DFT results

With HSE06 ΔSCF on r²SCAN+rVV10 geometries, we obtain for a surface O atom (bonded to Si, and to Si of the adsorbate; 0.3 Å below the adsorbate-free surface's top heavy atom) beside the adsorbed product of the step O-SiH3* + O3 → O-SiH2(OOOH)* (earlier: SiH3(NiPr2) binds at O-H and loses NiPr2 as HNiPr2) on (101)-oriented α-cristobalite SiO2 with a single-silanol surface concentration of 4.9 × 10¹⁴ cm⁻² (adsorbate coverage of 0.61 per nm²) (remark: its lab check passed, but had no case like this; the product may have lower forms) an O 1s binding energy (referenced to the vacuum level of the adsorbate-free surface, calibrated to one measured line) of 538.04 eV and an O 1s core-level shift with respect to the substrate line of 0.09 eV.